Computed values

When MgRh2Ge2 (space group P-3m1, #164) is calculated with HSE06, the total magnetic moment per atom is 0.00 μ_B/atom.
We ran r2SCAN+rVV10 on RuPt2 (space group P6_3/mmc, #194) and found that its total magnetic moment per atom is 0.00 μ_B/atom.
We ran r²SCAN on Na10YSb9Te20 (space group C2/c, #15) and found that its formation energy is -0.64 eV per atom.
When the (100) surface plane of PtIn16Sb15 (space group I-4m2, #119) is calculated with r²SCAN (remark: on the PtIn8Sb7 side of (100), next to Pt), the kinetic barrier to dissociative adsorption of CH4 gas with the r2SCAN meta-GGA is 0.59 eV, the r2SCAN activation energy for dissociation of adsorbed CH4 is 0.74 eV, the transition-state energy E_TS for dissociative adsorption of CH4 (r²SCAN) is 0.59 eV and the adsorption energy ΔE_ads of CH4 dissociated into neighboring fragments, calculated with r2SCAN is 0.26 eV.
We ran HSEsol on BaMg16Zn15Te32 (space group P1, #1) and found that its total magnetic moment per atom is 0.00 μ_B/atom.
We ran r2SCAN+rVV10 on the (100) surface plane of Sr4SnTeSe (space group I2_12_12_1, #24) and found that its surface formation energy is 0.56 J m-2.
We ran r²SCAN on ScAsS (space group Cmce) and found that its mean atomic volume is 18.2 Å3/atom.
When Ni4ZnB4 (space group Immm, #71) is calculated with r²SCAN, the mean atomic volume is 8.6 Å3/atom.
When Lu2PtSi3 (space group P6/mmm, #191) is calculated with r²SCAN, the formation energy is -0.99 eV per atom.
When Ti16N19 (space group Pmm2, #25) (treated as non-magnetic) is calculated with r²SCAN, the mean atomic volume is 11.2 Å3/atom.
We ran the study of a defect (r2SCAN+rVV10, against HSE06's band edges) on a H interstitial in Ruddlesden–Popper Cs2SnI2Cl2 (space group I4/mmm, #139) and found that its mid-gap defect formation energy in the most favourable chemical-potential limit is 1.87 eV and its formation energy of H_i⁺ at the VBM is 1.24 eV.
When the (001) surface plane of perovskite SrIrO3 (space group Pnma, #62) is calculated with r²SCAN, the surface formation energy is 1.32 J m-2.